Computed values

compound	space group	case	method	remark	result
AgSbTe2	P-3m1	neutral Ag-on-Sb antisite (site 1 of 2), 36-atom cell, from the pure elements	MACE-MPA-0 (machine-learned potential)	-	formation enthalpy -0.36 eV
Zr6N5O(010) surface	C2/m	t_film = 4.8 Å	PBEsol	-	calculated VBM–CBM gap 0.00 eV
SnSi5	Cmc2_1	neutral vacant Si site (Va_Si) (site 3 of 5), Sn-rich environment, 36 atoms per supercell	r2SCAN	doubtful: a label or description may not fit the structure that was computed	formation enthalpy 3.44 eV
Y2H2ClI3	P3m1	neutral H self-interstitial (H_i), 32-atom host supercell	LDA	-	net magnetic moment of the simulation cell (spin only) 0.997 Bohr magnetons; largest local magnetic moment (spin contribution) 0.137 Bohr magnetons
PdNb2S4Se2	C2/m	Al incorporated on the Pd sublattice (Al_Pd), 1 of 5 replaced	HSE06+D3(BJ)	-	energy of substitution -0.39 eV
Fe2Pd8Al(001) surface	C2/m	t_film = 5.8 Å	PBEsol	-	mean distance to the closest neighbouring atom 2.562 Å; geometric slab thickness excluding atomic radii 4.964 Å; shortest interatomic contact 2.526 Å
Ta6Mo(101) surface	I4/mmm	t_film = 9.6 Å	HSE06	-	calculated VBM–CBM gap 0.00 eV
Ra2TlTaO6(110) surface	Fm-3m	t_film = 12.0 Å	HSE12s	-	calculated VBM–CBM gap 2.15 eV